DFT results

When ZrHf2Se5S (Cm) is calculated with SevenNet-0+D3(BJ) (machine-learned potential), the formation energy is -1.41 eV per atom.
When the Ti3NbRu4 (110) surface (P4/mmm) (6.5 Å thin film) is calculated with r2SCAN meta-GGA, the work function is 4.59 eV.
We ran AM05 on the (010) surface of InAlN2 (Pna21) (16.6 Å film) and found that its ionization energy is 5.38 eV.
When In4PSb3 (R3m) is calculated with TM, the density of states within about 0.4 eV of the Fermi level is 0.067 states/eV per atom.